{"compound": "orthorhombic titanium disilicide", "space_group": "Cmcm, #63", "system": "Zn impurity, element-rich limits at μ_i = μ_i(pure element) or where a vacancy formation energy reaches zero, other compounds neglected", "method": "optB86b-vdW on r2SCAN geometries", "remark": "not checked against measurements", "equilibrium interstitial diffusion activation energy Q in the Ti-rich limit, measured from its lowest-energy site [eV]": 5.85, "equilibrium interstitial diffusion activation energy Q in the Si-rich limit, measured from its lowest-energy site [eV]": 5.00}
{"compound": "cubic titanium carbide", "space_group": "Fm-3m, #225", "system": "In impurity, element-rich limits at μ_i = μ_i(pure element) or where a vacancy formation energy reaches zero, other compounds neglected", "method": "PBEsol on r2SCAN geometries", "remark": "not checked against measurements", "equilibrium interstitial diffusion activation energy Q in the Ti-rich limit, measured from its lowest-energy site [eV]": 8.29, "equilibrium interstitial diffusion activation energy Q in the C-rich limit, measured from its lowest-energy site [eV]": 8.36}
{"compound": "cubic ruthenium monosilicide", "space_group": "Pm-3m, #221", "system": "Rh impurity, element-rich limits at μ_i = μ_i(pure element) or where a vacancy formation energy reaches zero, other compounds neglected", "method": "RPBE on r2SCAN geometries", "remark": "not checked against measurements", "equilibrium interstitial diffusion activation energy Q in the Ru-rich limit, measured from its lowest-energy site [eV]": 7.39, "equilibrium interstitial diffusion activation energy Q in the Si-rich limit, measured from its lowest-energy site [eV]": 7.86}
{"compound": "trigonal diniobium nitride", "space_group": "P-31m, #162", "system": "Pt impurity, element-rich limits at μ_i = μ_i(pure element) or where a vacancy formation energy reaches zero, other compounds neglected", "method": "PBEsol on r2SCAN geometries", "remark": "not checked against measurements; a lower, disordered structure isn't counted; this route is in doubt", "equilibrium interstitial diffusion activation energy Q in the Nb-rich limit, measured from its lowest-energy site [eV]": 4.05, "equilibrium interstitial diffusion activation energy Q in the N-rich limit, measured from its lowest-energy site [eV]": 5.65}
{"compound": "cubic tungsten mononitride", "space_group": "Pm-3m, #221", "system": "Cr impurity, element-rich limits at μ_i = μ_i(pure element) or where a vacancy formation energy reaches zero, other compounds neglected", "method": "RPBE on r2SCAN geometries", "remark": "not checked against measurements", "equilibrium interstitial diffusion activation energy Q in the W-rich limit, measured from its lowest-energy site [eV]": 5.71, "equilibrium interstitial diffusion activation energy Q in the N-rich limit, measured from its lowest-energy site [eV]": 5.71}
{"compound": "hexagonal tantalum nitride", "space_group": "P-62m, #189", "system": "Zn impurity, element-rich limits at μ_i = μ_i(pure element) or where a vacancy formation energy reaches zero, other compounds neglected", "method": "PBEsol on r2SCAN geometries", "remark": "not checked against measurements; may not be converged with the cell's size; this route is in doubt", "equilibrium interstitial diffusion activation energy Q in the Ta-rich limit, measured from its lowest-energy site [eV]": 7.17, "equilibrium interstitial diffusion activation energy Q in the N-rich limit, measured from its lowest-energy site [eV]": 9.85}
{"compound": "tetragonal iridium oxide", "space_group": "P42/mnm, #136", "system": "Re impurity, element-rich limits at μ_i = μ_i(pure element) or where a vacancy formation energy reaches zero, other compounds neglected", "method": "r2SCAN meta-GGA", "remark": "not checked against measurements", "equilibrium interstitial diffusion activation energy Q in the Ir-rich limit, measured from its lowest-energy site [eV]": 6.71, "equilibrium interstitial diffusion activation energy Q in the O-rich limit, measured from its lowest-energy site [eV]": 9.57}
{"compound": "orthorhombic zirconium disilicide", "space_group": "Cmcm, #63", "system": "Mo impurity, element-rich limits at μ_i = μ_i(pure element) or where a vacancy formation energy reaches zero, other compounds neglected", "method": "optB86b-vdW on r2SCAN geometries", "remark": "not checked against measurements", "equilibrium interstitial diffusion activation energy Q in the Zr-rich limit, measured from its lowest-energy site [eV]": 3.69, "equilibrium interstitial diffusion activation energy Q in the Si-rich limit, measured from its lowest-energy site [eV]": 4.37}
{"compound": "hexagonal niobium disilicide", "space_group": "P6222, #180", "system": "Co impurity, element-rich limits at μ_i = μ_i(pure element) or where a vacancy formation energy reaches zero, other compounds neglected", "method": "optB86b-vdW on r2SCAN geometries", "remark": "not checked against measurements", "equilibrium interstitial diffusion activation energy Q in the Nb-rich limit, measured from its lowest-energy site [eV]": 2.75, "equilibrium interstitial diffusion activation energy Q in the Si-rich limit, measured from its lowest-energy site [eV]": 2.88}
{"compound": "hexagonal zirconium diboride", "space_group": "P6/mmm, #191", "system": "Cr impurity, element-rich limits at μ_i = μ_i(pure element) or where a vacancy formation energy reaches zero, other compounds neglected", "method": "PBEsol on r2SCAN geometries", "remark": "not checked against measurements; may not be converged with the cell's size; this route is in doubt", "equilibrium interstitial diffusion activation energy Q in the Zr-rich limit, measured from its lowest-energy site [eV]": 6.86, "equilibrium interstitial diffusion activation energy Q in the B-rich limit, measured from its lowest-energy site [eV]": 10.10}